{"compound": "amorphous InGaZnO4 (cooled at 270 K/ps)", "system": "O atom (bonded to 1 In and 2 Ga; to 1 In, 2 Ga and 1 Zn without the defect; 3.80 Å from the defect) at an O vacancy (charge +2; the missing O was bonded to 2 In and 2 Zn; nearest metals Zn at 1.6 Å, Zn at 1.9 Å, In at 2.5 Å, In at 2.6 Å and Ga at 3.0 Å)", "method": "HSE06 on r²SCAN geometries", "remark": "such values missed their lab check; a learned potential made the glass; includes a lasting rearrangement of the glass", "¹⁷O quadrupolar coupling constant C_Q [MHz]": 4.27}
{"compound": "pair of neutral Ge and I atoms in vacuum", "system": "ΔE = E_pair − ΣE_atom, lowest electronic state identified", "method": "scalar-relativistic LDA", "remark": "not checked against measurements", "pair interaction energy at an interatomic distance of 1.3 Å [eV]": 52.38, "pair interaction energy at an interatomic distance of 1.4 Å [eV]": 34.29, "pair interaction energy at an interatomic distance of 1.5 Å [eV]": 21.88, "pair interaction energy at an interatomic distance of 1.6 Å [eV]": 13.31, "pair interaction energy at an interatomic distance of 1.8 Å [eV]": 3.325, "pair interaction energy at an interatomic distance of 2 Å [eV]": -1.282}